DFT results

HSE06 hybrid DFT run on 4H-CSi, Gd dopant on a Si site, at the 2a Wyckoff position with 4 C nearest neighbours, average distance 1.88 Å (remark: the host's gap may be too narrow; not checked against measurements; 4f levels left out) finished: trap level E_t − E_v (+1/0) = 0.30 eV, trap depth E_c − E_t (+1/0) = 2.84 eV, trap level E_t − E_v (0/-1) = 0.80 eV, trap depth E_c − E_t (0/-1) = 2.34 eV
ωB97M-V/SMD//B3LYP-D4 with no outer waters run on aqueous [Ru(NO3)(H2O)5]⁺, octahedral, singlet, ligand bound by 1 O; ligand, in any protonation state: nitrate finished: Wiberg bond index (WBI) for Ru–O(ligand) = 0.35, smallest WBI between Ru and a coordinated water molecule = 0.28, highest WBI among the Ru–H2O bonds = 0.30
r²SCAN ΔSCF run on TiN(001)/a-SiO2/TiN(001) MIM structure with 1.7 added oxygen atoms per nm², O atom (bonded to 2 Si at 1.62 to 1.71 Å with an angle of 96°; 2.6 Å from the defect's centre; 3.8 Å into the amorphous SiO2 from the electrode's outer plane) at interstitial O (2.0 Å into the amorphous SiO2 from the electrode's outer plane) in a stack (remark: atoms' shifts narrowly missed their lab check; one small model of the interface; the oxide's binding energies are probably too high) finished: Fermi-level-referenced O 1s binding energy (calibrated with one measured line) = 531.34 eV
PBE0-D3(BJ) run on the gas-phase reaction Si(NMe2)3(OH) → Si(NMe2)2(OH) + NMe2 finished: initial-state Si-N bond length for the ligand that is lost = 1.716 Å, total Wiberg-Mayer bond order to the dissociating ligand = 0.82, relaxed force constant of the cleaved bond, before cleavage = 423 N/m, Bader charge of the leaving ligand in the reactant = -0.79 e, electronic dissociation energy to unrelaxed fragments = 414 kJ/mol
transition-state theory on ωB97M-V//r²SCAN+rVV10 run on a-Si3N4 slab terminated by NH2 (4.3 nm⁻²) and NH (4.3 nm⁻²), reaction N-H* + AsH3 → N-AsH2* + H2, at a gas pressure of 10 Pa, in a 1.16 nm² simulation cell (remark: r2SCAN+rVV10 missed its lab check on sticking probabilities; its edge-sharing tetrahedra may be unusually reactive; one patch of a glass that a learned potential made; the saddle covers only part of the step; the slab has a lower form) finished: log10 of the site-normalised net rate (s⁻¹) at 150 °C, parallel reactions not considered = -24.6, log10 of the site-normalised net rate (s⁻¹) at 250 °C, parallel reactions not considered = -19.8, log10 of the site-normalised net rate (s⁻¹) at 350 °C, parallel reactions not considered = -16.6, log10 of the site-normalised net rate (s⁻¹) at 450 °C, parallel reactions not considered = -14.2
HSE06 ΔSCF on r²SCAN+rVV10 geometries run on a-SiO2 functionalized with OH at 4.1 groups/nm², O atom (in a molecule with no bond to the surface; bonded to C; one of 6 alike) of intact adsorbed dicobalt hexacarbonyl tert-butylacetylene, areal coverage of 0.69 per square nanometer (remark: not checked against measurements; one small patch, and a learned potential made the glass; the surface is metastable, as it has a lower form) finished: core-level O 1s binding-energy shift (relative to O bonded to C in gaseous CCTBA) = -0.55 eV
optB88-vdW//r²SCAN+rVV10 run on bare W(110), reaction HfCl4 → HfCl3* + Cl* at a full inhibitor layer of butylamine (bound by BuNH2 → C4H10N* + ½ H2; 6.1 per nm²), 1.48 nm² cell (remark: not checked against measurements) finished: ΔE_rxn (separated reactants → adsorbed products) = 1.84 eV
a collision-limit estimate on PBE0-D3(BJ) run on gas-phase reaction ZrBr(OMe)3 → ZrBr(OMe)2 + OMe (remark: not checked against measurements) finished: log10 of the upper-bound first-order rate constant (s⁻¹) in the high-pressure limit at 200 °C = -30.8, log10 of the upper-bound first-order rate constant (s⁻¹) in the high-pressure limit at 300 °C = -22.0, log10 of the upper-bound first-order rate constant (s⁻¹) in the high-pressure limit at 400 °C = -15.8
r²SCAN ΔSCF on r²SCAN+rVV10 geometries run on bare monoclinic ZrO2(-111), Cl atom (in Cl2HSi; bonded to Si, and to Zr of the surface; one of 2 alike) of reacted SiHCl3 (split into Cl2HSi (on O and Zr) and Cl (on Zr)), coverage 0.75 per nm² (remark: its lab check passed, but had no case like this; other products may be lower) finished: binding energy E_b of the chlorine 2p3/2 level with respect to the vacuum level of the surface without adsorbates (calibrated to one measured line) = 205.55 eV
a collision-limit estimate on ωB97M(2)//PBE0-D3(BJ) run on gas-phase reaction SiI(OMe)3 → Si(OMe)3 + I (remark: not checked against measurements) finished: log10 of the upper-bound first-order rate constant (s⁻¹) in the high-pressure limit at 200 °C = -21.5, log10 of the upper-bound first-order rate constant (s⁻¹) in the high-pressure limit at 300 °C = -14.8, log10 of the upper-bound first-order rate constant (s⁻¹) in the high-pressure limit at 400 °C = -10.1
r2SCAN meta-GGA run on polar orthorhombic ZrO2 (space group Pca2_1) with 12.5% of the cations replaced by Gd and 12.5% by Ta, σ = 0, one Zr24Gd4Ta4O64 SQS supercell, coherent polarization reversal with polar/spacer layer exchange (remark: not checked against measurements) finished: barrier height for polarization switching = 21.3 meV per formula unit, relative energy of the reversed state (initial state = 0, dopants not redistributed) = -9.1 meV per formula unit, P_s = ΔP/2 along the c axis = 48.8 μC cm⁻²
DD-PBE0 run on amorphous gallium zinc oxide (Ga:Zn = 1:5 in atomic ratio) with interstitial oxygen, at a site where it rests at charge 0 as a peroxide ion, with O bonded to Zn at 1.93 Å, Zn at 1.95 Å, and O bonded to Zn at 1.95 Å, Ga at 1.98 Å, Fermi level at the conduction band minimum, against ½O2 (remark: a learned potential made the glass; not checked against measurements, and a related check on crystals missed; a single hole may be bound too weakly; one site in one model) finished: formation energy of the defect in the -1 charge state = 0.00 eV
r2SCAN meta-GGA run on bixbyite In2O3 (Ia-3), complex formed by H in an interstitial position and the O self-interstitial, charge +1, C1 symmetry, atom: the defect's O, with 1 H, 1 O and 2 In as neighbours finished: single-atom spring constant k_max along the stiffest direction with all other atoms clamped = 27.5 eV/Å², on-site force constant along the intermediate principal axis (all other atoms fixed) = 15.4 eV/Å², on-site IFC (softest axis, other atoms fixed) = 4.19 eV/Å²
r²SCAN+rVV10 on r²SCAN geometries run on Al interstitial in hydrogenated amorphous silicon carbonitride (a-SiCN:H, 39 at.% H), defect charge +1, ensemble average over cells (remark: not checked against measurements; the glass is a bond-switching model; a lower path may be missing) finished: barrier for 10 Å migration out of its deepest site = 3.40 eV
RPBE run on O3SrTi (Pm-3m), cubic perovskite structure, in tension along [110], other stresses relaxed (remark: not checked against measurements; in r2SCAN the structure is unstable, or nearly so, even before it's strained; earlier instabilities weren't tested) finished: engineering strain at the peak of the tensile stress–strain curve = 40 %
PBE0-D3(BJ) run on gaseous BBr3(NMe3) finished: μ = 6.59 D, orbital energy of the HOMO = -7.20 eV, calculated HOMO-LUMO separation = 6.66 eV, zero point energy = 345.4 kJ/mol, standard absolute molar entropy, 298 K = 426 J/(mol K), harmonic frequency of the strongest IR band = 711 cm-1
binary-encounter-Bethe (BEB) theory on Hartree-Fock orbitals with an ωB97M-V threshold run on gaseous GaH2(OSiMe3), name: dihydrido(trimethylsiloxo)gallium (remark: not checked against measurements) finished: total electron impact ionisation cross-section at 10 eV = 0.0220 Å², total electron impact ionisation cross-section at 12 eV = 0.554 Å², total electron impact ionisation cross-section at 15 eV = 1.90 Å², total electron impact ionisation cross-section at 20 eV = 5.83 Å², total electron impact ionisation cross-section at 30 eV = 11.3 Å², total electron impact ionisation cross-section at 50 eV = 15.9 Å²
B2GP-PLYP-D3(BJ)//ωB97X-D3(BJ) run on gas-phase dissociative electron attachment e⁻ + HfCl3(acac) → HfCl2(acac)⁻ + Cl, acac: acetylacetonato (remark: not checked against measurements; a ground state's spin is unsure) finished: thermochemical threshold at 0 K = 3.43 eV
r2SCAN meta-GGA run on non-crystalline InGaZnO4, Ga atom (bonded to 4 O at 1.82 to 1.89 Å), pristine structure from quench run 4 (remark: such values missed their lab check; a learned potential made the glass) finished: ⁷¹Ga QCC (C_Q) = -12.4 MHz, asymmetry parameter η of the electric field gradient tensor = 0.39
transition-state theory on rev-vdW-DF2//r²SCAN+rVV10 run on amorphous Al2O3 with 7.2 OH per 100 Å² of surface, reaction [C5H7O2]* + Mo(PhEt)2 → [C5H7O2]Mo(PhEt)* + PhEt (Mo(PhEt)2 = bis(ethylbenzene)molybdenum) at a full inhibitor layer of acetylacetone (enol) (bound by Hacac + OH* → C5H7O2* + H2O; 3.6 per nm²), at a gas pressure of 10 Pa, in a 1.11 nm² simulation cell (remark: not checked against measurements; from a constrained structure, not a true saddle; one patch of a glass that a learned potential made; the slab has a lower form; the top may be a constrained point on the way into the layer; the true top may be higher; with estimated vibrations) finished: log10 of the reactive uptake coefficient at 250 °C = -23.7
DFT-LDA run on sphalerite-structure GaN:(Mg,Hf) with 4.17 at.% Mg and 4.17 at.% Hf relative to all cations, zero external stress, random alloy modelled by one Ga44Mg2Hf2N48 SQS (remark: not checked against measurements) finished: unit-cell dimension a = 4.483 Å
r²SCAN ΔSCF on r²SCAN+rVV10 geometries run on clean (010)-oriented NiSi surface (Pnma convention, b shorter than a and c), surface Si atom (bonded to 4 Ni and Si, and to Ni of the adsorbate; level with the adsorbate-free surface's top heavy atom) beside reacted Ni(CO)4 (split into C3NiO3 (on Ni and Si) and CO (on Ni)), areal coverage of 0.89 per square nanometer (remark: its lab check passed, but had no case like this; the thin slab distorts; the surface is metastable, as it has a lower form; other products may be lower) finished: Si 2p3/2 XPS peak position on a Fermi-referenced binding-energy scale calibrated with one measured line = 99.46 eV, binding energy offset of the silicon 2p3/2 photoemission peak from the substrate's own peak = -0.11 eV, Si 2p3/2 BE shift from the substrate line (initial-state part only) = 0.03 eV, Si 2p3/2 XPS shift due to final-state effects, measured from the substrate's own peak = -0.14 eV
harmonic transition-state theory on rev-vdW-DF2 run on reaction CCHCHCHC* → CHCHCHC* + C* on Si-terminated ZrSi2(021) (axes c < a < b) (remark: this method missed its lab check on barriers) finished: decadic logarithm of the forward rate coefficient in s⁻¹ at 200 °C = 3.6, decadic logarithm of the forward rate coefficient in s⁻¹ at 300 °C = 5.2, decadic logarithm of the forward rate coefficient in s⁻¹ at 400 °C = 6.3, log10 of the site-normalized backward rate constant in s⁻¹ at unit coverages, 300 °C = 0.1
TASK run on a Si dangling bond (backed by three Si) with N in place of the Si near the interface of HfO2 on Si(001), 0.7 Å into the Si from interface 2, the lower (001) face of Si against HfO2 (remark: one site in one model; shallow levels aren't counted; its depth differs with its charge) finished: energetically favored charge state with E_F at the VBM of silicon = 0.00 e, stable defect charge at the n-type limit of the Si gap (E_F = E_CBM) = -2 e
DFT (PBEsol) run on monoclinic (P21/c) ZrO2 with Ce on 12.5% of the cation sites, clamped to the polar phase's (001) plane at +2% biaxial strain, in its own lowest orientation, one quasi-random Zr28Ce4O64 cell (remark: not checked against measurements) finished: smallest of the three pseudocubic lattice parameters = 5.199 Å, length of the middle pseudocubic axis = 5.204 Å, longest pseudocubic lattice parameter = 5.395 Å
harmonic transition-state theory on RPBE//rev-vdW-DF2 run on elementary step CHC(O)O* + * → CC(O)O* + H* on Mo(321) finished: decadic logarithm of the forward rate coefficient in s⁻¹ at 200 °C = 9.5, decadic logarithm of the forward rate coefficient in s⁻¹ at 300 °C = 10.2, decadic logarithm of the forward rate coefficient in s⁻¹ at 400 °C = 10.7, log10 of the site-normalized backward rate constant in s⁻¹ at unit coverages, 300 °C = 4.9
harmonic transition-state theory on optB88-vdW//rev-vdW-DF2 run on reaction Ti(cyclo[CCHCHCHCH])(Cp)* → Ti(Cp)* + cyclo[CCHCHCHCH]* on Al-terminated Al3Ti(110) (remark: the same calculation in rev-vdW-DF2 missed its lab check on barriers) finished: decadic logarithm of the forward rate coefficient in s⁻¹ at 200 °C = 7.5, decadic logarithm of the forward rate coefficient in s⁻¹ at 300 °C = 8.5, decadic logarithm of the forward rate coefficient in s⁻¹ at 400 °C = 9.2, log10 of the site-normalized backward rate constant in s⁻¹ at unit coverages, 300 °C = 10.9
DD-PBE0 on HSE06 geometries run on Si, complex formed by substitutional Zn and Fe in an interstitial position, charge 0, spin 2, about Cs symmetry, nucleus: Si with 4 Si at 2.36 to 2.41 Å and 1 Fe at 2.75 Å, 2.75 Å from the atom with the most spin (remark: the isotropic part lacks core polarization) finished: isotropic ²⁹Si hyperfine parameter A_iso = -6.19 MHz, ²⁹Si dipolar hyperfine coupling T (A∥ = a_iso + 2T) = -1.16 MHz
r2SCAN meta-GGA run on AlIr (Pm-3m), V_Al–S complex, S with 6 Ir and 2 Al neighbors (remark: the real crystal is probably full of vacancies, unlike this ideal one) finished: q_Bader(S) = -0.50 e, volume of the S atom's Bader basin = 13.6 Å3
scalar-relativistic ωB97M-V run on isolated neutral Cs–Bi diatomic system, lowest-energy electronic solution found, vs. two non-interacting atoms (remark: not checked against measurements; lacks spin-orbit coupling, which matters here) finished: interaction energy at a separation of 1.2 Å = 180.1 eV, interaction energy at a separation of 1.3 Å = 124.0 eV, interaction energy at a separation of 1.4 Å = 86.69 eV, interaction energy at a separation of 1.5 Å = 61.08 eV, interaction energy at a separation of 1.6 Å = 43.14 eV, interaction energy at a separation of 1.8 Å = 21.37 eV
r²SCAN+rVV10 run on t-Hf0.5Zr0.5O2 (100) slab in vacuum (P42/nmc, 8 cation layers), indexed using lattice parameters 3.6, 3.6 and 5.2 Å, Hf planes alternating with Zr planes, 3 exchange(s) of type O → 2 F per 37 Å² on each of the two surfaces (remark: not checked against measurements; it may have no barrier to the lower form; only metastable) finished: ECoN in cation layer 1 (numbered from the side with the higher vacuum level) = 5.7, ECoN in cation layer 2 (numbered from the side with the higher vacuum level) = 6.8, ECoN in cation layer 3 (numbered from the side with the higher vacuum level) = 6.6, ECoN in cation layer 4 (numbered from the side with the higher vacuum level) = 6.7, ECoN in cation layer 5 (numbered from the side with the higher vacuum level) = 6.8, ECoN in cation layer 6 (numbered from the side with the higher vacuum level) = 6.5
transition-state theory on optB88-vdW//r²SCAN+rVV10 run on amorphous TiO2 with 4.1 OH per nm², reaction [C5H5N]H* + HfCl4 → [C5H5N]HfCl3* + HCl at a full inhibitor layer of pyridine (bound by pyridine + H* → C5H6N*; 1.4 per nm²), less one molecule per cell,, 1.46 nm² cell, gas at 10 Pa (remark: not checked against measurements; one patch of a glass that a learned potential made; with estimated vibrations) finished: log10 of the site-normalised net rate (s⁻¹) at 150 °C, parallel reactions not considered = -19.3, log10 of the site-normalised net rate (s⁻¹) at 250 °C, parallel reactions not considered = -13.1, log10 of the site-normalised net rate (s⁻¹) at 350 °C, parallel reactions not considered = -8.9